According to HSE06+D3, HfSeS in R3m, no. 160 has a mean atomic volume of 23.1 Å³/atom.
At the r²SCAN level, Li5Cu2Al2 in P-3m1, no. 164 shows a mean atomic volume of 14.3 Å³/atom.